Calculated properties

1. TaCo2Al (space group P4/mmm): MACE-MPA-0 (machine-learned potential) (remark: doubtful: it relaxed to a cell whose proportions differ from the given one's by over 8%) bulk modulus B0 207 GPa
2. B3 aluminum arsenide, uniaxial strain ∥ [001]: +1%: PBE+D3 (remark: doubtful) mh* (harmonic average over directions) 0.234 m_e, total energy per atom referenced to zero strain 0.514 meV atom⁻¹, uniaxial normal stress (compression negative) 0.726 GPa
3. hcp cadmium, strained +3% in shear between [0001] and [11-20]: PET-OMat-S (machine-learned potential) (remark: without LO-TO splitting) top zone-centre optical mode 99 cm⁻¹
4. Li2CN2 (lithium cyanamide) (space group I4/mmm), uniaxial strain ∥ [001]: -1%: DFT-PBEsol conduction-band effective mass 0.76 m_e
5. Cd2SrSi2 (space group I4/mmm): DFT-PBEsol bulk modulus B0 61 GPa
6. zinc blende beryllium sulfide, at 9 GPa: revPBE volume per atom 13.6 Å³/atom
7. NbMo2Al (space group P4/mmm): SevenNet-0 (machine-learned potential) (remark: doubtful: it relaxed to a cell whose proportions differ from the given one's by over 8%) lowest q = 0 optical phonon frequency ν_opt (minus sign if imaginary) 106.3 cm⁻¹
8. Al5MoTaTi (space group P4/mmm): DFT-PBEsol (remark: without LO-TO splitting) top zone-centre optical mode 337 cm⁻¹
9. famatinite-type Ga3InP4 (space group I-42m): DFT-r2SCAN calculated Eg^dir 1.792 eV
10. Ca2BaAs2 (space group P-3m1): DFT-PBEsol (remark: without LO-TO splitting) top zone-centre optical mode 205 cm⁻¹
11. delafossite CuLaO2, at 8 GPa: DFT-r2SCAN lattice parameter along the a axis 3.750 Å, c lattice constant 16.70 Å, theoretical density 5.743 g cm⁻³, mean distance to the closest neighbouring atom 1.929 Å, shortest bond length from O to its first coordination sphere 1.777 Å, maximum distance from O to its first-shell neighbors 1.777 Å; vs measured: CuLaO2 (delafossite, R-3m) at ambient pressure: a = 3.833, c = 17.092 Å
12. NaCl-type scandium arsenide: DFT-r2SCAN electronic DOS in a window of about ±0.2 eV centered on the Fermi energy 0.107 states/eV per atom
13. KCsCl2 (space group P4/mmm): DFT-PBEsol volume per atom 36.7 Å³/atom
14. WTaAl2 (space group P4/mmm), on the lattice of TiTaAl2: DFT-PBEsol electronic DOS in a window of about ±0.2 eV centered on the Fermi energy 0.631 states/eV per atom, average Fermi velocity 4.834 10⁵ m/s, free-carrier plasma energy averaged over all directions 6.336 eV, unscreened plasma energy in the basal plane 6.372 eV, free-carrier plasma energy in the c direction 6.264 eV, direction-averaged ρλ 8.234 10⁻¹⁶ Ω m²
15. RuAl (ruthenium aluminide) (space group P3m1), at the lattice parameters of AgAl: optB86b-vdW electronic DOS in a window of about ±0.2 eV centered on the Fermi energy 0.733 states/eV per atom, average Fermi velocity 2.951 10⁵ m/s
16. AlBN2 (space group P-4m2): HSE06@PBE calculated Eg^dir 4.517 eV